Simulation summary

compound, space group, method, crystal density [g cm⁻³], signed distance to the hull of all other phases (positive above) [meV atom⁻¹]
Li2Al2CrO5, C2/m, r2SCAN+U, 3.87, 57